Within DFT-PBEsol, Ge3Si3N8 in C2, No. 5 is found to have a volume per atom of 11 Å3/atom.
BaSrZr2O6 in Cmcm was studied in DFT-PBEsol (remark: doubtful: it includes the strain energy of another functional's geometry), where its heat of formation equals -3.4 eV atom⁻¹.
Sn2SiGeO8 in Cmmm, No. 65 was studied in SevenNet-0 (machine-learned potential), where its minimum optical phonon frequency ω_min at the Γ point (imaginary modes negative) equals 117.7 1/cm.
TiSiO4 in P2 (at 5 GPa) was studied in DFT-PBEsol, where its volume per atom equals 14 Å3/atom.
Within DFT-PBE, Zn4S3Se in P3m1, No. 156 is found to have an effective mass of electrons of 0.17 m_0.
Cd2MgS2Se in Imm2 was studied in DFT-PBEsol, where its volume per atom equals 25 Å3/atom.
Within DFT-PBE, Ti3W4 in Fmmm, No. 69 is found to have a volume per atom of 16 Å3/atom.
HfNb3O8 in Immm, No. 71 was studied in DFT-r2SCAN, where its heat of formation equals -3.0 eV atom⁻¹.